DFT results

Q: What does transition-state theory on ωB97M-V//r²SCAN+rVV10 give for the reaction O-H* + Hf(NMe2)4 → O-Hf(NMe2)3* + HNMe2 (Hf(NMe2)4 = tetrakis(dimethylamido)hafnium) at a full inhibitor layer of phenylphosphonic acid (bound by PhPO3H2 + OH* → PC6H5O3* + H* + H2O; 3.3 per nm²) on amorphous HfO2 with 6.7 OH/nm² (1.19 nm² cell, gas at 10 Pa) (remark: not checked against measurements; a lower path may exist; a surface atom is drawn up, over an unknown barrier; one patch of a glass that a learned potential made; with estimated vibrations)?
A: The log10 of the net rate per site in s⁻¹ at 150 °C, for this reaction in the absence of competing ones is -23.4, the log10 of the net rate per site in s⁻¹ at 250 °C, for this reaction in the absence of competing ones is -20.0 and the log10 of the net rate per site in s⁻¹ at 350 °C, for this reaction in the absence of competing ones is -17.6.

Q: What does RPBE//r²SCAN+rVV10 give for the reaction 2 PC6H6O3* → PC6H6O2* + PC6H5O3* + HO* at a full inhibitor layer of phenylphosphonic acid (bound by PhPO3H2 → PC6H6O3* + ½ H2; 4.5 per nm²) on bare TiN(100) (1.78 nm² cell) (remark: r2SCAN+rVV10 missed its lab check on layers' densities and losses; other bonds change too; the products may lie far above their lowest places)?
A: The reaction energy to the adsorbed products is 1.38 eV.

Task: estimate the transition-state theory on r²SCAN+rVV10 result for the reaction C6H5* + H2 → C6H6 + H* at a full inhibitor layer of C6H6 (bound by C6H6 → C6H5* + ½ H2; 2.7 per nm²) on clean tungsten (110) surface (1.48 nm² cell, gas at 10 Pa) (remark: this method missed its lab check on layers' densities and losses).
Answer: Arrhenius activation energy of the gaseous product's desorption step, 250 °C 2.50 eV, log10 A (s⁻¹) for desorption of the gaseous product at 250 °C 17.5 and log10(k_des/s⁻¹) of the gaseous product at 250 °C -6.6

Q: What does r²SCAN+rVV10 give for the reaction [C4H6O2]H* + RuO4 → [C4H6O2]ORuO2(OH)* at a full inhibitor layer of butanoic acid (bound by nPrCOOH → C4H7O2* + ½ H2; 6.3 per nm²), less one molecule per cell, on clean ruthenium (0001) surface (1.57 nm² cell) (remark: not checked against measurements; an unconfirmed saddle)?
A: The saddle-point energy relative to the isolated reactants is 0.57 eV.

Task: estimate the transition-state theory on r²SCAN+rVV10 result for the reaction Ru(tmm)(CO)3 → Ru(tmm)(CO)2* + CO* (Ru(tmm)(CO)3 = tricarbonyl(trimethylenemethane)ruthenium) at a full inhibitor layer of 1,2,4-triazole (bound by triazole → C2H2N3* + ½ H2; 5.4 per nm²) on clean copper (111) surface (1.48 nm² cell, gas at 10 Pa) (remark: not checked against measurements; a spectator ligand has slipped on or left its metal; the inhibitors move aside, over an unknown barrier; with estimated vibrations).
Answer: log10(ν / s⁻¹) of the reaction out of the adsorbed state at 250 °C 12.6 and log10 of the first-order rate constant for reaction of the adsorbed species, in s⁻¹, at 250 °C -7.9

Task: estimate the r²SCAN+rVV10 result for the reaction RuCp2 → Ru(C5H5)* + C5H5* (opening one of the surface's Si-O bonds; RuCp2 = bis(cyclopentadienyl)ruthenium) on amorphous SiO2 with 4.1 Si-CH3 per nm² (1.45 nm² cell) (remark: may include the release of crowding strain; one patch of a glass that a learned potential made; the slab may have a lower form).
Answer: length of the new Ru-O bond in the product 2.06 angstrom and length of the new C-Si bond in the product 1.92 angstrom